{"compound": "α-cristobalite SiO2(101) surface with 4.9 single silanol groups per nm²", "system": "band of the O-H stretch of hydrogen-bonded OH bonded to Si (the lower in wavenumber of 2 such; one mode per cell) at the reacting site after the step O-SiMe3* + ZrCp(NMe2)3 → O-Zr(C5H5)(NMe2)2* + SiMe3(NMe2) (earlier: SiMe3(NMe2) binds at O-H and loses NMe2 as HNMe2), in-plane cell area of 1.6 nm²", "method": "r2SCAN+rVV10", "remark": "such values missed their lab check in r2SCAN+rVV10; the product may have lower forms", "harmonic wavenumber [cm-1]": 2574, "harmonic wavenumber with D in place of H [cm-1]": 1899}